vapor-phase SiH2Cl2 addition to RuOF4 producing Ru(SiH2ClO)ClF4 by ωB97X-D3(BJ) → first reactant's Hirshfeld charge on ruthenium 1.00 e, R_Si–Cl (reacting bond in reactant 2) 2.04 angstrom, Mayer bond order (MBO) of the reactive Si–Cl bond in the second reactant 1.18, Hirshfeld charge of the silicon atom in the second reactant 0.35 e